Calculated properties

Compound	Space group	System	Theory	Remark	Result
SrLiCuO2	P-4m2	2 + 2 superlattice	DFT (r2SCAN)	doubtful: two programs disagree under PBEsol	hole mass (harmonic mean over directions) 1.202 m_e
Ag4SiGeS2Te4	Cm	1 + 1 superlattice	DFT (r2SCAN)	doubtful: the gap is so narrow that the bands may be inverted	hole mass (harmonic mean over directions) 0.717 m_e
scheelite-type calcium selenate	-	-	hybrid DFT (HSE06)	-	hole mass (harmonic mean over directions) 5.237 m_e
MgMnMo2O8	P2	1 + 1 superlattice	SCAN+rVV10	-	hole mass (harmonic mean over directions) 1.336 m_e; largest spin moment on one atom 4.350 μB
B2AsP	P-4m2	2 + 2 superlattice	mBJ	-	hole mass (harmonic mean over directions) 0.294 m_e; median energy of the optical transitions 6.486 eV
CsKCeI5Br	Cm	1 + 1 superlattice	DFT (PBEsol)	-	hole mass (harmonic mean over directions) 1.195 m_e
K2TaNbO6	R3m	2 + 2 superlattice	DFT (PBEsol)	doubtful	hole mass (harmonic mean over directions) 1.469 m_e
Ba2MoWO8	P2/c	2 + 2 superlattice	TASK	doubtful	hole mass (harmonic mean over directions) 3.481 m_e